Calculated properties

- amorphous SiO$_{2}$ after drying, with 1.4 free OH/nm² and exposed, strained Si centers, C atom (bonded to H and 2 C; C-C 1.37 to 1.41 Å) of intact adsorbed pyrrole, coverage = 0.69/nm2: r2SCAN ΔSCF on r2SCAN+rVV10 geometries (remark: its lab check passed, but had no case like this; one small patch, and a learned potential made the glass; the surface is metastable, as it has a lower form) C 1s BE (vs. E$_{vac}$ of the adsorbate-free surface, one-point calibration to experiment) 291.40 eV
- InGaZnO$_{4}$ in the amorphous state, In atom (bonded to 5 O; 3.62 Å from the defect) at interstitial H (charge +1; as a hydroxyl; nearest metals In at 2.5 Å, In at 2.7 Å, In at 2.7 Å, Ga at 2.7 Å and Ga at 2.8 Å): HSE06 on r2SCAN geometries (remark: such values missed their lab check, which had only other elements; a learned potential made the glass) ¹¹⁵In nuclear quadrupole coupling constant (C_Q) 214 MHz
- Cl substituting for Si at the coincidence interface of tetragonal MoSi2(110) with Ti(0001), substituting on the most open Si site, one solute atom per 0.71 nm², matched at 4:9 surface cells, rotated by 0.1°, Ti strained by 2.8% and 2.5%: r²SCAN (remark: not checked against measurements; an idealized interface, with no sites tried inside the Ti; a lower structure may exist; a lower, rearranged form isn't counted) ΔE$_{seg}$ from a substitutional site in bulk MoSi$_{2}$ (negative = attractive) -1.83 eV
- freestanding (010)-oriented Hf$_{0.5}$Zr$_{0.5}$O$_{2}$ thin film 7 cation layers thick, cut from the ferroelectric orthorhombic Pca2_1 phase, polar axis along c, alternating Hf and Zr planes, clean surfaces: r2SCAN+rVV10 (remark: not checked against measurements) surface stress f along the 5.06 Å cell axis (f > 0 for tension) 0.11 N/m, surface stress perpendicular to the 5.06 Å cell edge (tensile positive) 3.29 N/m, magnitude of the surface shear stress along the 5.06 Å cell edge 3.40 N/m
- H loss from SiH$_{3}$OC(CH$_{3}$)(CHC(CH$_{3}$)(O))* to give SiH$_{2}$OC(CH$_{3}$)(CHC(CH$_{3}$)(O))* + H* on RhSi(011) (MnP-type, Si-terminated, axis convention b < a < c): RPBE//rev-vdW-DF2 (remark: a lower, chelated state may have been missed; the saddle is mainly another motion than the bond's breaking) E$_{TS}$ − E$_{IS}$, with the adsorbed reactant as initial state 0.03 eV
- the aqueous cleavage of the Si-N bond of Si(OH)2-NH in the ring Si(OH)2NH(SiH2NH) (a cluster model of silicon nitride) by F⁻, 3 further explicit waters, etchant at 1 mol/L, associative path: ωB97M-V/SMD//B3LYP-D4 (remark: this method missed its lab check; ωB97M-V's Si-N barriers are far below those from measured etch rates) Gibbs free energy of activation ΔG‡ at 25 °C for the greatest climb from the reactants or any previously reached minimum 34.0 kJ/mol, log10 k (Eyring, per bond, k in s⁻¹, 25 °C, 1 M etchant) 6.8, per-bond log_10(k$_{TST}$/L mol⁻¹ s⁻¹) at 25 °C in the dilute limit 6.8
- thermal (plasma-free) ALD of Mo on Mo(321), Mo(CO)6 + N2H4 chemistry, doses: 10 Pa for 2 s then 100 Pa for 10 s, with 5 s purges: a mean-field microkinetic model on RPBE//rev-vdW-DF2 (worse than guessing on published processes) (remark: this model missed its lab check; every site acts as a step edge in the model; the model has no sink for the precursor's carbon, so any that stays limits growth; saturation is unsure, as dense layers rebuild the surface; unlimited, CVD-like growth from an endless supply of gas, with solid Mo2C favoured; the precursor alone deposits more if its residues can form a compound) net Mo loading per cycle at T = 100 °C 100 atoms/nm²
- single Ni adatom on 1L-WS$_{2}$, unreacted adsorbed state: r2SCAN+rVV10 (remark: this method missed its lab check) energy released on adsorbing a free atom from vacuum (positive if exothermic) 2.99 eV
- polar orthorhombic (Pca21) HfO$_{2}$ with Dy on 12.5% of the cation sites and compensating vacancies on 3.12% of the O sites, zero stress, single Hf$_{28}$Dy$_{4}$O$_{62}$ SQS, single domain, axis 1 ∥ long axis, axis 3 ∥ P (fluorite reference): r2SCAN+rVV10 (remark: not checked against measurements) d33 -1.2 pm/V, d31 2.3 pm/V, d32 -3.3 pm/V, d15 4.6 pm/V, d24 8.3 pm/V, d33,f piezo coefficient of a clamped thin film (c-axis direction) -1.69 pm/V
- bare Pt(111) vs. a-SiO$_{2}$ (4.1 OH/nm²), initial uptake of bis(cyclopentadienyl)dimethylhafnium with no inhibitor, precursor gas at 10 Pa: transition-state theory on rev-vdW-DF2//r2SCAN+rVV10 (no better than guessing on published processes) (remark: this method missed its lab check on sticking probabilities; first steps on ideal surfaces, not a film's selectivity; one patch of a glass that a learned potential made; the slab has a lower form; this approach missed its lab check on selectivity; uptake on Pt(111) may be too high) log10(R_Pt(111)/R_SiO$_{2}$) for uptake at 150 °C 0.0, log10(R_Pt(111)/R_SiO$_{2}$) for uptake at 250 °C 0.1, log10(R_Pt(111)/R_SiO$_{2}$) for uptake at 350 °C 0.4
- thermal ALD of PtSi on Si-terminated PtSi(011) (b < a < c setting) using Pt(CH$_{3}$)$_{2}$(CO)$_{2}$ followed by SiH$_{3}$Cl, doses: 10 Pa for 2 s then 100 Pa for 10 s, with 5 s purges: a mean-field microkinetic model on optB88-vdW//rev-vdW-DF2 (worse than guessing on published processes) (remark: this model missed its lab check; growth from the precursor alone may be false; the model has no sink for the precursor's carbon, so any that stays limits growth; some by-products' volatility is assumed; saturation is unsure, as dense layers rebuild the surface; no growth of PtSi, with solid C favoured; that may be false, as this functional puts deposition too far uphill) net Pt loading per cycle at T = 100 °C 0.00 atoms/nm², net Si loading per cycle at T = 100 °C 0.00 atoms/nm²
- wurtzite AlN with Zn on 8.33% of the cation sites and Si on 8.33% of the cation sites, (0001) film at -3% biaxial strain, one quasi-random Al40Zn4Si4N48 cell, single domain: r2SCAN+rVV10 (remark: not checked against measurements) elastic tensor component C$_{11}$ 454 GPa, elastic tensor component C$_{12}$ 185 GPa, elastic tensor component C$_{13}$ 114 GPa, elastic tensor component C$_{33}$ 466 GPa, elastic tensor component C$_{44}$ 104 GPa
- surface reaction CH$_{3}$C(O)NCH$_{2}$(ads) + O(ads) → CH$_{3}$C(O)NCH(ads) + OH(ads) on Ru(0001): harmonic transition-state theory on optB88-vdW//rev-vdW-DF2 (remark: the same calculation in rev-vdW-DF2 missed its lab check on barriers) 200 °C forward rate constant per site at unit coverages, log10(k/s⁻¹) -3.8, 300 °C forward rate constant per site at unit coverages, log10(k/s⁻¹) -0.8, 400 °C forward rate constant per site at unit coverages, log10(k/s⁻¹) 1.3, lg(k$_{rev}$/s⁻¹) at 300 °C, site-normalised, unit coverages 5.1
- amorphous Si$_{3}$N$_{4}$ surface with 4.3 NH$_{2}$ nm⁻² and 4.3 NH nm⁻², (cyclopentadienyl)tris(dimethylamido)hafnium adsorbed on a full inhibitor layer of butanal (bound by butanal → C4H8O*; 0.9 per nm²), cell footprint 1.16 nm², gas pressure set to 10 Pa: transition-state theory on r2SCAN+rVV10 (remark: not checked against measurements; one patch of a glass that a learned potential made; the slab has a lower form; with estimated vibrations) log10 of the equilibrium fractional coverage of the molecular (non-dissociated) precursor state at 250 °C, ignoring its reactions -4.8
- F$_{2}$ on fluorinated wurtzite ZnO(10$\bar{1}$0) with 11.9 F/nm², undissociated, 0.75 molecules/nm²: rev-vdW-DF2//r2SCAN+rVV10 (remark: not checked against measurements; the surface is metastable, as it has a lower form; at best metastable, as a reacted form is lower in r2SCAN+rVV10) adsorbate binding energy E$_{b}$ (more negative = stronger binding) -0.15 eV
- clean, dimerized Si$_{0.5}$Ge$_{0.5}$(100) with p(2x2) dimer buckling, Si atom (in C4H12NSi; bonded to 2 C and N, and to Ge of the surface) of reacted SiMe2(NMe2)2 (split into C4H12NSi (on Ge and Si) and C2H6N (on Si)), coverage = 0.82/nm2: PBEsol ΔSCF on r2SCAN+rVV10 geometries (remark: not checked against measurements; one random arrangement of the alloy; other products may be lower) Si 2p3/2 XPS peak shift in binding energy, referenced to the Si site bonded to 2 N and 2 C in SiMe2(NMe2)2 gas 0.06 eV